First-principles data

With rigid-ion Morse (force field), we obtain for the (110) facet of Zn2MgO3 [Cmc2_1, No. 36] (9.7 Å film) a surface energy of 1.3 J/m². With DFT (PBEsol), we obtain for the (100) surface of TaVN [P4/nmm] (4.6 Å film) a surface energy of 3.2 J/m². With CHGNet 0.3.0 (machine-learned potential), we obtain for the (010) facet of MoTiZnO6 [Cm, No. 8] (5.5 Å film) a surface energy of 0.4 J/m². With DFT (PBE), we obtain for the (100) surface of Cs2PdI2F4 [C2/m] (13.3 Å film) a surface energy of 0.1 J/m².